DFT results

We ran PBEsol on Sr2In3As3 in P4mm and found that its volume is 26 Å^3/atom.